Calculated properties

Formula & Space group & Case & Theory & Remark & Result \\
\hline
Ti2V3CN4 & P-6m2 & - & DFT (LDA) & doubtful: it includes the strain energy of another functional's geometry & ΔH_f -1.51 eV atom⁻¹ \\
Sr2CaO3 & P-3m1 & (0001) in-plane biaxial strain of +1%, no out-of-plane cell relaxation & hybrid DFT (HSE06) & - & calculated bandgap energy 4.82 eV \\
Ba3Hf2O7 & I4/mmm & - & hybrid DFT (HSE06) & - & calculated bandgap energy 5.18 eV \\
Ti3AsN2 & P63/mmc & - & DFT (r2SCAN) & - & phonon-limited basal-plane resistivity at 300 K 50.98 uOhm cm; ρ_ph(300 K) along c 36.38 uOhm cm; e-ph coupling constant 0.896; electronic mean free path ℓ at 300 K 2.571 nm \\
BaSrMgB2O6 & Cm & - & r²SCAN+D3(BJ) & - & mean atomic volume 11.8 Å^3/atom \\
MgTlBi & F-43m & - & hybrid DFT (HSE06) & - & ΔH_f -0.15 eV atom⁻¹ \\
Zn3CdS4 & Pm-3m & - & r²SCAN+D4 & - & near-Fermi-level density of states (DOS, window half-width ≈ 0.4 eV) 0.127 states/eV per atom \\
BaPdGe2 & R-3m & - & DFT (r2SCAN) & - & mean atomic volume 23.9 Å^3/atom \\